DFT results

HSEsol gives GaAl2Fe9 [C2/m, #12] (ordered Immm structure) (remark: doubtful: the cells may be in different spin or electronic states, so their differences needn't come from the stated change) a density of states within about 0.4 eV of the Fermi level of 0.402 states/eV per atom, a spin polarisation near the Fermi level of -43.62 % and a largest spin moment on one atom of 2.927 μB.